DFT results

monoclinic NiTi<sub>2</sub>NbN<sub>4</sub> in Cm by r2SCAN => magnetic moment 0.1 μB per atom
orthorhombic Hf<sub>3</sub>P<sub>4</sub> in Amm2 by r2SCAN+rVV10 => mass density 8.96 g/cm3, energy relative to the most stable decomposition products 63 meV/atom, E<sub>coh</sub> 6.11 eV per atom, Fermi-level density of states 0.18 per eV per atom
monoclinic Sc<sub>3</sub>Se<sub>3</sub>S in C2/c by r2SCAN+rVV10 => theoretical energy band gap 0.0 eV
rhombohedral Mg<sub>2</sub>Be<sub>2</sub>ON<sub>2</sub> in R-3m by r2SCAN+rVV10 => V/N 8 Å³ per atom